According to DFT (r2SCAN), the B2 Ni1 Ta1 (100) surface (space group Pnma, #62) (terminated by 2 Ni, with Ta beneath) has a work function Φ of 4.55 eV.

At the DFT (r2SCAN) level, the (201) surface of LaS2 (space group Pnma) (ending in S over S and 2 S) shows an isotropic part of the surface stress tensor (positive for tension) of 0.2 N/m.

According to DFT (r2SCAN), the yttrium indium oxide (100) surface (space group Pnma, #62) (terminated by 2 O, with YO beneath, from the bulk band edges) has an electron affinity (EA) of 2.81 eV.

According to DFT (r2SCAN), the (100) face of tetracalcium phosphate (TTCP) (Ca-terminated, with CaO, 2 O and O beneath, from the bulk band edges) has an electron affinity (EA) of -0.08 eV.

At the hybrid DFT (HSE06) level, the α-zinc diphosphide (001) surface (Zn-terminated, with P beneath, from the bulk band edges) shows an electron affinity (EA) of 3.19 eV.

At the hybrid DFT (HSE06) level, diffusion of interstitial H in zircon-type ZrSiO4 (singly positive) (remark: this method missed its lab check) shows an energy barrier to migration along [0 0 1] of 0.39 eV.

At the DFT (r2SCAN) level, the Ca1 Mo2 O8 Sr1 (101) surface (space group I-4m2, #119) (Sr-terminated, with 2 O beneath, from the bulk band edges) shows an ionization potential (IP) of 6.12 eV.

At the DFT (r2SCAN) level, the (013) surface of Cu2ZrF8 (space group I222) (ending in F over F and F) shows a perpendicular relaxation of the outermost fluorine atoms away from the slab's central plane of -0.42 Å.

According to DFT (r2SCAN), the Eu1 P2 Pd2 (001) surface (space group I4/mmm, #139) (terminated by 2 Pd, with P beneath) has a work function Φ of 4.25 eV.

At the r2SCAN+U level, the double perovskite Sr2CrNbO6 (100) surface (Sr2O2-terminated, with CrNbO4 beneath and, on the other side, CrNbO4-terminated, with Sr2O2 beneath) shows a surface energy averaged over both terminations of 1.35 J m⁻², an occupied surface-state energy referenced to the valence band top of 0.36 eV and an isotropic part of the mean tensile surface stress of 2.0 N/m.

At the r2SCAN+rVV10 level, the (0001) surface of CdIn4Sb4S (space group R3m) (ending in Cd over S) shows a work function Φ of 3.04 eV.

At the hybrid DFT (HSE06) level, the Ba1 Cu1 O7 V2 (100) surface (space group Pnma, #62) (Ba-terminated, with 2 O beneath, from the bulk band edges) shows an ionization potential (IP) of 5.69 eV.

At the hybrid DFT (HSE06) level, the (110) surface of wolframite-type MgWO4 (space group P2/c) (ending in O over O, from the bulk band edges) shows an electron affinity (EA) of 4.72 eV.

At the DFT (r2SCAN) level, the Hf_Zr–F_O center in monoclinic zirconium dioxide (space group P2_1/c, #14) shows a lowest energy found relative to the nearest-neighbour configuration for defects 4.91 Å apart in charge state +1 of -0.01 eV and a lowest energy found relative to the nearest-neighbour configuration for defects 5.02 Å apart in charge state +1 of 0.00 eV.

At the hybrid DFT (HSE06) level, the (011) surface of BaUTiO6 (space group P21/c) (ending in Ba over O, O and TiO, from the bulk band edges) shows an ionization potential (IP) of 6.33 eV.

At the r2SCAN with HSE06 band edges level, the point defect Nb_Hf in Cu1 Hf1 In1 S4 (space group Imma, #74) shows a spectral width of the emission at T = 300 K (h⁺ capture, initial q = 0) of 0.25 eV.

At the DFT (r2SCAN) level, the barite-type lead(II) sulfate (210) surface (O-terminated, with O and PbSO2 beneath) shows an occupied surface-state energy referenced to the valence band top of 0.18 eV and an isotropic part of the surface stress tensor (positive for tension) of 0.8 N/m.

At the r2SCAN with HSE06 band edges level, the point defect V_Y in O6 Sc1 Y3 (space group Ia-3, #206) (at the allowed chemical potentials that minimize its formation energy) shows a defect formation energy at the valence band maximum (q = +3) of 3.11 eV, a defect formation energy at the valence band maximum (q = +1) of 4.63 eV, a defect formation energy at the valence band maximum (q = 0) of 5.75 eV, a defect formation energy at the valence band maximum (q = -2) of 8.88 eV and a defect formation energy at the valence band maximum (q = -3) of 10.85 eV.

At the DFT (r2SCAN) level, the In4 Li5 (10-11) surface (space group P-3m1, #164) (Li-terminated, with In, Li and In beneath) shows a surface formation energy of 0.75 J m⁻².

At the r2SCAN+rVV10 level, the As2 Ba1 Sr1 (11-20) surface (space group P-62m, #189) (terminated by half a plane of Sr, with 2 Sr beneath, from the bulk band edges) shows an electron affinity (EA) of 2.09 eV.

At the r2SCAN+rVV10 with HSE06 band edges level, S vacancy in Rb3Ac2BiS6 (space group C2/m) (site 8j at 0.23 0.34 0.71) shows a (2+/1+) level relative to the valence band maximum of 1.83 eV, a (2+/1+) level's depth below the conduction band minimum of 1.93 eV, a (1+/0) level relative to the valence band maximum of 1.97 eV and a (1+/0) level's depth below the conduction band minimum of 1.79 eV.

At the DFT (r2SCAN) level, the Ni1 Zn4 (121) surface (space group I4/m, #87) (Ni1 Zn4-terminated, with Ni1 Zn4 beneath) shows a perpendicular relaxation of the outermost zinc atoms away from the slab's central plane of 0.15 Å and a perpendicular relaxation of the outermost nickel atoms away from the slab's central plane of -0.16 Å.

At the hybrid DFT (HSE06) level, the point defect F_Se in Cd4 Mg1 Se5 (space group I-4, #82) (8g site at (0.1, 0.8, 0.76)) shows a (1+/0) level relative to the valence band maximum of 1.92 eV and a (1+/0) level's depth below the conduction band minimum of 0.02 eV.

At the DFT (r2SCAN) level, the Ca–La antisite pair in Ca1 Ge2 La1 Pt1 (space group C2/m, #12) (charge: 0) shows an energy cost of swapping two nearby atoms of 0.35 eV.

According to hybrid DFT (HSE06), interstitial H next to interstitial O in zinc-blende SiGe (space group F-43m) (an ordered alloy) has a metastable (1+/0) level relative to the valence band maximum of 0.88 eV, a metastable (1+/0) level's depth below the conduction band minimum of 0.21 eV, a metastable (0/1-) level relative to the valence band maximum of 0.46 eV and a metastable (0/1-) level's depth below the conduction band minimum of 0.63 eV.

According to hybrid DFT (HSE06), the La_Hf–Al_Zr center in HZO (space group Pc, #7) (long-range-ordered alloy) (remark: the host may rearrange around Al_Zr–La_Hf(0)) has an E_bind (positive = bound) for neutral defects of 1.42 eV.

At the r2SCAN with HSE06 band edges level, the point defect C_N in β-tantalum oxynitride shows an emission linewidth at 300 K for electron capture by the 0 charge state of 0.48 eV.

At the r2SCAN with HSE06 band edges level, the point defect V_Al in titanite-type CaAlSiO4F (remark: further charges may be stable) shows a (1+/0) level relative to the valence band maximum of 0.83 eV, a (1+/0) level's depth below the conduction band minimum of 6.44 eV, a (2-/3-) level relative to the valence band maximum of 3.27 eV and a (2-/3-) level's depth below the conduction band minimum of 4.00 eV.

At the hybrid DFT (HSE06) level, N on O's site next to a vacancy of O in α-SnO (space group P4/nmm) shows a total spin moment for q = +1 of 0 μ_B and a total spin moment for q = -1 of 0 μ_B.

According to hybrid DFT (HSE06), the Ba2 In1 La1 Se4 (001) surface (space group P2/m, #10) (terminated by half a plane of BaIn, with 2 Se beneath, from the bulk band edges) has an electron affinity (EA) of 2.17 eV.

According to r2SCAN+rVV10 with HSE06 band edges, the point defect Te_i in rock salt lead(II) telluride (space group Fm-3m, #225) (at the allowed chemical potentials that minimize its formation energy) (remark: further charges may be stable) has a midgap formation energy of 2.23 eV.

At the r2SCAN+rVV10 with HSE06 band edges level, Se on Si's site in SiSe2 (space group I-42d) shows a number of unpaired electrons in the +2 charge state of 0.00, a number of unpaired electrons in the +1 charge state of 1, a number of unpaired electrons in the 0 charge state of 0.00, a number of unpaired electrons in the -1 charge state of 1 and a number of unpaired electrons in the -2 charge state of 0.00.